DFT results

At the SevenNet-l3i5 (machine-learned potential) level, Sr$_4$N$_2$HBr (R$\bar{3}$m) shows a ΔE$_f$ of -0.98 eV/atom.
According to PBEsol, Ti2NbTe4 (C2/m) has a shortest Nb–X distance (X in the first shell) of 2.757 Å and a longest center-to-vertex distance in the Nb coordination polyhedron of 3.166 Å.
According to LDA, ReTe$_2$Cl$_{12}$ (P$\bar{1}$) (+2.4% uniaxial strain along [001]) has a maximum spin magnetic moment on a single atom of 1.955 μ_B.
At the PBEsol level, chalcopyrite lithium indium diselenide (I$\bar{4}$2d) shows a V/N of 25.9 A^3/atom.
At the r2SCAN level, Cr6FeCoB4 (Amm2) (-1.6% biaxial strain in the (001) plane) shows a lattice constant a of 4.114 Å, a lattice constant b of 6.990 Å, a lattice parameter c of 7.314 Å, a crystal density of 7.422 g cm⁻³, an average nearest-neighbor distance ⟨d$_{NN}$⟩ of 2.114 Å and a shortest B–X distance (X in the first shell) of 2.032 Å.
At the PBEsol level, W$_4$Ir$_3$RhCo$_2$ (C2) shows a mean W-site bond distance (CN = 12) of 2.690 Å.
At the r2SCAN level, Mg$_3$BN$_3$ (magnesium boron nitride) (P4/mmm) (+0.75% biaxial strain in the (100) plane) shows a softest optical mode frequency at q = 0 (negative if unstable) of 151.0 cm^-1.
According to MVS, BeCdHgSe$_3$ (P3m1) (+1% biaxial strain in the (0001) plane) has a calculated band-gap energy of 1.70 eV.
At the LC-ωPBE level, NaAgI$_6$ (P$\bar{1}$) (remark: doubtful: it relaxed to a cell whose proportions differ from the given one's by over 8%) shows a calculated band-gap energy of 5.42 eV.
According to PBEsol, MnFe$_7$B$_8$ (Cm) has a near-Fermi-level density of states (DOS, window half-width ≈ 0.4 eV) of 0.740 states/eV per atom, a spin polarisation near the Fermi level of -62.44 % and a maximum spin magnetic moment on a single atom of 1.647 μ_B.
According to LDA, NbPt$_2$Se$_3$Te$_3$ (Cm) (at 4 GPa) has a calculated band-gap energy of 0.00 eV.
When unstrained Fe (γ (fcc)) is measured, the ordered moment is 0.7 μB (for Fe, precipitates in fcc copper, 1.5-4.6 K, neutron diffraction). According to rMS-RPBEl, Fe (Fm-3m) (+1.5% uniaxial strain along [111], other dimensions held) (remark: doubtful) has a maximum spin magnetic moment on a single atom of 2.464 μ_B, an E$_{strain}$ of 107.0 meV per atom and a σ (uniaxial, tension positive) of -29.50 GPa.
At the HSE06 level, Cu$_2$ZnGa$_2$S$_5$ (Cm) shows a calculated band-gap energy of 1.75 eV.
At the PET-OMat-S (machine-learned potential) level, Ti$_2$WSi$_3$C$_6$ (P3m1) shows a softest optical mode frequency at q = 0 (negative if unstable) of 51.21 cm^-1.
At the PET-OMAD-S (machine-learned potential) level, YBiC$_3$N$_6$ (Cm) shows a softest optical mode frequency at q = 0 (negative if unstable) of 78.01 cm^-1.
At the BEEF-vdW level, Ir$_4$Pt$_6$Ni$_2$CuAu$_3$ (P1) shows a V/N of 15.3 A^3/atom.
According to MS2, a two-dimensional (2D) nanosheet of Ga4TeSeS2 (-0.75% uniaxial strain along a shortest lattice vector) (remark: doubtful) has an EA of 3.80 eV.
At the r2SCAN level, Pd5Ag (C2/m) shows a lattice constant a of 4.838 Å, a lattice constant b of 8.334 Å, a lattice parameter c of 4.844 Å, a crystal density of 11.59 g cm⁻³, an average nearest-neighbor distance ⟨d$_{NN}$⟩ of 2.764 Å and a β (conventional cell) of 110.1 °.
According to HSE06, Ge5STe4 (R-3m) (remark: doubtful: it includes the strain energy of another functional's geometry) has a ΔE$_f$ of -0.02 eV/atom.
At the LDA level, C$_5$Cl$_3$BrOS (P2$_1$/c) (remark: doubtful: it includes the strain energy of another functional's geometry) shows a ΔE$_f$ of -0.18 eV/atom.
At the rSCAN level, Pb$_4$Ge$_3$Sn (Amm2) (at 1 GPa) shows a V/N of 32.8 A^3/atom.
According to SCAN, cubic Cs2AgIrCl6 (Fm-3m) has a conduction-band effective mass of 0.39 m₀.
According to PET-MAD-S 1.6 (machine-learned potential), Ba$_7$As$_3$N$_2$ (I4/mmm) has a V/N of 32.4 A^3/atom.
At the rVV10 level, Ge2H8NO2P (P21/c) (remark: doubtful: it relaxed to a cell whose proportions differ from the given one's by over 8%) shows a bulk modulus B of 11 GPa.